## AuPdTi₆ (No. 200), Mössbauer signal from 197Au nuclei
r2SCAN results
quadrupole splitting ΔEQ of Au: -0.05 mm/s
zz component of the Au electric-field-gradient tensor in its principal axis system: -0.51 ×10²¹ V/m²
η of the EFG at Au: 0.00

## AlIrSc₂ (No. 123), Mössbauer signal from 193Ir nuclei
r2SCAN results
quadrupole splitting ΔEQ of Ir: -1.43 mm/s
zz component of the Ir electric-field-gradient tensor in its principal axis system: -9.30 ×10²¹ V/m²
η of the EFG at Ir: 0.00